Calculated properties

## ordered YTa0.5Nb0.5O4 (space group No. 5), neutral native niobium interstitial, 24-atom cell, from the pure elements
PBEsol results
energy of formation: 3.17 eV

## InBi2SbTe6 (space group No. 8), neutral antisite tellurium on the bismuth sublattice (site 1 of 2), 30-atom cell, from the pure elements
PBE+D3(BJ) results
energy of formation: 0.95 eV

## Ti2ZrSSe5 (space group P3m1), neutral Se interstitial, 36-atom cell, from the pure elements
r2SCAN+rVV10 results
remark: doubtful: it includes the strain energy of another functional's geometry
energy of formation: 2.91 eV

## PdSeS (space group P21/c), neutral Pd vacancy (site 2 of 2), 24-atom cell, from the pure elements
r2SCAN+rVV10 results
remark: doubtful: it includes the strain energy of another functional's geometry
energy of formation: 1.62 eV

## InGaSSe (space group P3m1), neutral In vacancy (next to 1 In and 3 S), 48-atom cell, from the pure elements
LDA results
remark: doubtful: it includes the strain energy of another functional's geometry
energy of formation: 2.66 eV

## post-perovskite IrCaO3, neutral oxygen monovacancy (4-fold site), 30-atom cell, from the pure elements
SCAN results
remark: doubtful: it includes the strain energy of another functional's geometry
energy of formation: 4.26 eV

## β1-Ni3Si, neutral silicon monovacancy, 32-atom cell, Si-rich
PBEsol results
energy of formation: 4.08 eV

## rock-salt BaS (space group Fm-3m), neutral Ba interstitial, 32-atom cell, Ba-rich
PBE results
energy of formation: 3.17 eV

## zincblende GaAs (space group No. 216), neutral antisite gallium on the arsenic sublattice, 54-atom cell, As-rich
SevenNet-0+D3(BJ) (machine-learned potential) results
energy of formation: 1.92 eV

## GaIn5P4As2 (space group No. 1), neutral phosphorus monovacancy (site 2 of 4), 24-atom cell, from the pure elements
PBE results
remark: doubtful: it includes the strain energy of another functional's geometry
energy of formation: 1.95 eV

## InGaSb2 (space group P3m1), neutral Ga-on-In antisite (site 2 of 3), 36-atom cell, from the pure elements
LDA results
energy of formation: -0.12 eV

## rocksalt ZrN, neutral zirconium monovacancy, 32-atom cell, N-rich
r2SCAN results
remark: doubtful
energy of formation: -0.97 eV

## wurtzite MgTe (space group P63mc), neutral H interstitial, 36-atom cell, Te-rich
SevenNet-0 (machine-learned potential) results
energy of formation: 0.77 eV

## Al2ZnO4 spinel, neutral aluminum monovacancy, 28-atom cell, from the pure elements
PBE results
energy of formation: 11.30 eV

## AuRbSe (space group No. 63), neutral rubidium monovacancy, under +1.6% of biaxial strain in the (100) plane, 24-atom cell, from the pure elements
SCAN results
remark: doubtful: it includes the strain energy of another functional's geometry
energy of formation: 3.07 eV

## TiH (space group No. 225), neutral hydrogen monovacancy, 54-atom cell, H-rich
PET-OMat-S (machine-learned potential) results
energy of formation: 0.75 eV

## YLaB4C4 (space group No. 83), neutral antisite lanthanum on the yttrium sublattice, 40-atom cell, from the pure elements
PBE results
remark: doubtful: it includes the strain energy of another functional's geometry
energy of formation: 0.20 eV

## Hg3STe2 (space group No. 156), neutral antisite mercury on the sulfur sublattice, 24-atom cell, from the pure elements
PBE results
energy of formation: 0.84 eV

## ScTaO4 (space group Cmmm), neutral Sc vacancy, 24-atom cell, from the pure elements
SevenNet-l3i5 (machine-learned potential) results
energy of formation: 13.54 eV

## TaBe12 (space group No. 12), neutral beryllium monovacancy (12-fold site), 26-atom cell, Be-rich
PET-OMat-S (machine-learned potential) results
energy of formation: 1.59 eV

## Zn6S2Se3Te (space group No. 156), neutral antisite sulfur on the selenium sublattice (site 1 of 3), 36-atom cell, from the pure elements
PBEsol results
energy of formation: -0.28 eV

## YGaN2 (space group P-4m2), neutral Ga vacancy, 32-atom cell, from the pure elements
MACE-MPA-0+D3(BJ) (machine-learned potential) results
energy of formation: 4.29 eV

## MgCd2ZnS4 (space group Pm), neutral Cu interstitial, 32-atom cell, from the pure elements
PBEsol+D3 results
remark: doubtful: it includes the strain energy of another functional's geometry
energy of formation: 2.47 eV

## Pt2YSi2 (space group No. 129), neutral antisite silicon on the platinum sublattice (4-fold site), 30-atom cell, from the pure elements
SevenNet-0 (machine-learned potential) results
energy of formation: 1.52 eV